Calculated properties

r2SCAN meta-GGA run on LiAcTc2O6 (R-3) finished: magnetization M = 0.00 Bohr magnetons per atom
r2SCAN meta-GGA run on Y3Ni11B4 (P6/mmm) finished: magnetization M = 0.00 Bohr magnetons per atom